DFT results

1. CdK3AsTe (Pmc2_1, no. 26): HSE06 with spin-orbit coupling HSE06-calculated overall uniaxial share of spin polarisation at the conduction band edge 98 %, valley splitting at the valence band maximum (HSE06) 0.000 meV, E_g^dir − E_g (HSE06+SOC) 0.00 eV
2. PbAg4SI4 (P3m1, no. 156): HSE06 with spin-orbit coupling HSE06-calculated overall uniaxial share of spin polarisation at the conduction band edge 50 %, valley splitting at the valence band maximum (HSE06) 0.000 meV, E_g^dir − E_g (HSE06+SOC) 0.04 eV
3. HgBa3Te2F4 (I-4m2, no. 119): HSE06 with spin-orbit coupling HSE06-calculated overall uniaxial share of spin polarisation at the conduction band edge 50 %, E_g^dir − E_g (HSE06+SOC) 0.00 eV, valley splitting at the valence band maximum (HSE06) 0.000 meV
4. HgSbF3 (R3m): HSE06 with spin-orbit coupling HSE06-calculated overall uniaxial share of spin polarisation at the conduction band edge 34 %, E_g^dir − E_g (HSE06+SOC) 0.00 eV, valley splitting at the valence band maximum (HSE06) 0.000 meV
5. PbAgTeI (P3m1, no. 156): HSE06 with spin-orbit coupling HSE06-calculated overall uniaxial share of spin polarisation at the conduction band edge 50 %, E_g^dir − E_g (HSE06+SOC) 0.04 eV, valley splitting at the valence band maximum (HSE06) 0.000 meV